Within r²SCAN, orthorhombic Cs2PtSb2 (space group Cmmm, orthorhombic) (remark: the magnetic order is undecided) is found to have a magnetic moment per atom of 0.00 μ_B/atom. Fe3RuRh2 (space group P-3m1) was studied in r²SCAN, where its magnetic moment per atom equals 2.28 μ_B/atom. TlSrTaO4 (space group Cmc21) was studied in HSE, where its magnetic moment per atom equals 0.00 μ_B/atom. Within GGA-PBE, NaBF4 (space group P6422) is found to have a magnetic moment per atom of 0.00 μ_B/atom. Within r²SCAN, rhombohedral K3OF (space group R3c, rhombohedral) is found to have a magnetic moment per atom of 0.00 μ_B/atom. Within HSEsol, trigonal CaZn2P2 (space group P-3m1, trigonal) is found to have a magnetic moment per atom of 0.00 μ_B/atom. Within r²SCAN, MgBe2Se3 (space group Cmc21) is found to have a magnetic moment per atom of 0.00 μ_B/atom. Within r²SCAN, tetragonal NpFe2Si2 (space group I4/mmm, tetragonal) is found to have a magnetic moment per atom of 0.00 μ_B/atom. orthorhombic Na3Mn3BiP2 (space group Pmmn, orthorhombic) was studied in r2SCAN+rVV10, where its magnetic moment per atom equals 0.00 μ_B/atom. orthorhombic LiLaO2 (space group Pca21, orthorhombic) was studied in r²SCAN, where its magnetic moment per atom equals 0.00 μ_B/atom. tetragonal Mg4MnO5 (space group I4/m, tetragonal) was studied in r2SCAN+U, where its magnetic moment per atom equals 0.00 μ_B/atom. monoclinic K2TlLa3Se6 (space group C2/m, monoclinic) was studied in r2SCAN+rVV10, where its magnetic moment per atom equals 0.00 μ_B/atom.